Simulation summary

Formula; Method; Remark; Result
lone Cu adatom on two epitaxial Ag monolayers strained to the in-plane lattice of the underlying W(110); r2SCAN+rVV10; "a lower site may have been missed; the added element's arrangement is assumed"; "shortest adatom–Ag bond length at the global-minimum site 2.54 Å; vertical adatom height in the most favourable adsorption site, referenced to the clean surface's outermost atom 1.73 Å; QTAIM (Bader) charge at the minimum-energy site 0.03 e; absolute value of the Hirshfeld-projected spin moment on the adatom, most stable site 0.00 μ_B"
single Ru adatom on a pseudomorphic Ag overlayer two atomic layers thick on Ru(0001); r2SCAN+rVV10; the added element's arrangement is assumed; "nearest Ag neighbor distance in the transition-state geometry of the most favorable hop 2.63 Å; vertical distance above the clean surface's outermost atom at the saddle of the minimum-barrier hop 2.08 Å; Bader charge at the transition state of the lowest-barrier hop 0.18 e; adatom local spin magnetic moment, magnitude, by Hirshfeld analysis at the saddle of the minimum-barrier hop 2.73 μ_B"